First-principles data

TiV$_{2}$NbO$_{8}$ in Cmm2, orthorhombic, Re on the Nb site, substituted fraction x = 1/4 / HSEsol / net spin magnetization integrated over the cell 12 Bohr magnetons / maximum site-projected spin moment 1.537 Bohr magnetons
Hg$_{2}$Mg$_{3}$Se$_{3}$Te$_{2}$ in Cm, monoclinic / DFT-r2SCAN / strong-absorption edge at α = 10 × 10⁴ cm⁻¹ 2.249 eV / reflectance (589 nm) 24.47 % / index of refraction n for 589 nm light 2.888 / k at 589 nm 0.423 / index of refraction n for 193 nm light 2.101 / k at 193 nm 1.710